First-principles data

cubic SrTiO3 in Pm-3m
functional: r2SCAN meta-GGA
ρ_calc: 5.11 g/cm³
ΔE vs. competing phases: -46 meV per atom
cohesive energy of the solid: 6.44 eV atom⁻¹
measured: density = 5.13 g/cm³ (synthetic)